r2SCAN gives H$_\text{i}$-H$_\text{i}$ in fluorite calcium fluoride (charge 0, D3d symmetry, atom: one of the defect's two H, with 1 H and 3 Ca as neighbours) an Einstein frequency along the stiffest axis (all other atoms fixed) of 3244 cm-1, a second-highest vibrational wavenumber from the single-atom partial Hessian (all other atoms frozen) of 585 cm-1 and an Einstein wavenumber along the softest principal axis (all other atoms fixed) of 565 cm-1.